First-principles data

Crystal	Symmetry	Case	Theory	Remark	Result
unmodified NiAl (110) surface	-	ordered monolayer of the phosphonic acid C18H39O3P (R-PO(OH)2 → RPO3H* + ½ H2, R = octadecyl)	optB88-vdW on rev-vdW-DF2 geometries	not checked against measurements; a small difference, which magnifies errors	reaction energy per additional molecule as coverage goes from 3.46 to 4.33 nm⁻² (negative if favourable) -5.3 eV
amorphous oxide with a metal composition of In:Ga:Zn = 3:1:1	-	In atom (with a share of the trapped electrons; neighbours O at 2.15, 2.17, 2.23, 2.32 and 2.33 Å; nearest metal Ga at 3.03 Å; 1.99 Å from the defect) at an O vacancy with one H 2.2 Å away (charge -1; as H on metal; the missing O was bonded to 4 In; the metals nearest to the vacant site are In at 1.8 Å, In at 2.0 Å, In at 2.4 Å, In at 2.6 Å and In at 3.7 Å)	HSE06 on r²SCAN geometries	such values missed their lab check, which had only other elements; a learned potential made the glass; it may ionize in a larger cell; metals trap two of the electrons, and in HSE06 such forms are almost never as stable as charge +1	indium-115 quadrupolar coupling C_Q 63 MHz; η_Q 0.51
gas-phase reaction Hf(MeCp)2(CH3)2 + Si(O)(OSiH3)2 → Hf(OSi(OSiH3)2(cyclo[C(CH3)CHCHCHCH]))(MeCp)(CH3)2	-	second reactant: a molecular model of a silanone, which is an Si=O; surface modeled: silica	PBE0-D3(BJ)//ωB97X-D3(BJ)	not checked against measurements	heat of reaction ΔH at 298 K -228.4 kJ mol⁻¹
wurtzite AlN	P63mc	interstitial Al, net spin 1 μB at charge +2 and 0 μB at charge +1	HISS	one charge is never the lowest (negative U); this method missed its lab check	E(+2/+1) - E_VBM 4.04 eV; E_CBM - E(+2/+1) 2.58 eV
monoclinic HfO2	P21/c	C on O's site next to interstitial Li, charge 0, spin 1/2, on the O site with 4 Hf at a mean 2.20 Å, about C1 symmetry, nucleus: O with 4 Hf at 2.16 to 2.28 Å, 2.64 Å from the atom with the most spin	r²SCAN on HSE06 geometries	-	net spin within the atom's Voronoi cell 0.033 electrons
hydroxylated bixbyite Y2O3(111) slab carrying 3.1 bridge-bonded OH per nm²	-	band of the antisymmetric Mo-O stretch of O bonded to Mo and Y (2 modes per cell) at the reacting site after the step O-H* + MoO2Cl2 → O-MoO2Cl* + HCl, simulation cell of 1.9 nm²	r²SCAN+rVV10	the product may have lower forms	mean bond distance of the stretching bonds 1.732 Å; longitudinal interatomic force constant (Cartesian IFC) of the bond 40.8 eV/Å²
a-InGaO (In:Ga = 1:5)	-	Ga atom (bonded to 5 O at 1.89 to 1.98 Å), defect-free, melt-quenched sample 7	HSE06 on r²SCAN geometries	such values missed their lab check; a learned potential made the glass	C_Q (e²qQ/h) of ⁷¹Ga -17.3 MHz
reaction AlH3(N(CH3)3)* → AlH3* + N(CH3)3* on Ru(0001) precovered with 11.8 F per nm²	-	A = 1.02 nm²	rev-vdW-DF2	this method missed its lab check on clean surfaces' barriers; any barrier to entering the layer is left out; only an estimate, as no saddle converged	transition-state level on the energy profile, with the gas-phase reactant as zero -1.71 eV
threefold-coordinated Si (three Si neighbours) with added NH2, close to the interface of HfO2 on Si(001)	-	0.7 Å deep in Si, interface 2, bottom Si(001)/HfO2 interface	HSE06	one site in one model; shallow levels aren't counted; a lower structure may be missing; the passivant also bonds to other atoms; its depth differs with its charge	single stable charge state over the full range of E_F in the Si gap 0.00 e
monoclinic ZrO2	-	La_Zr–Ti_Zr center, charge 0, spin 1/2, about C1 symmetry, nucleus: Zr with 7 O at 2.01 to 2.35 Å, 2.16 Å from the atom with the most spin	PBEsol on HSE06 geometries	a lower, rearranged state exists	e²qQ/h (⁹¹Zr) -25.1 MHz; net spin within the atom's Voronoi cell -0.003 electrons
O vacancy with added NH near the interface of HfO2/SiO2 on Si(001)	-	0.1 Å deep in a-SiO2 from interface 1 (top (001) surface of Si)	HISS	one site in one model; not checked against measurements	passivation energy relative to molecular N2 and H2, E_F at Si mid-gap, negative when exothermic -2.06 eV; passivation energy using NH3, liberating H2, negative when exothermic, with E_F at gap centre of Si -0.83 eV
non-crystalline Si3N4 with surface concentrations [NH2] = 4.3 nm⁻² and [NH] = 4.3 nm⁻²	-	etch step (*N)3Si(NH2) + HF(g) → (*N)2SiF(NH2) + *NH (HF breaking the Si-N back bond), reacting Si initially has N nearest neighbors at 1.73, 1.73, 1.79 and 1.79 Å and loses its bond to the one at 1.79 Å, 1.16 nm² cell	HSE06-D3(BJ)//r²SCAN+rVV10	r2SCAN+rVV10 missed its lab check on barriers; a higher saddle may lie on the way; its edge-sharing tetrahedra may be unusually reactive; one patch of a glass that a learned potential made; one site of one small amorphous model; the surface is metastable, as it has a lower form	E_a (from the adsorbed state) 1.02 eV; transition-state energy relative to the separated reactants 0.08 eV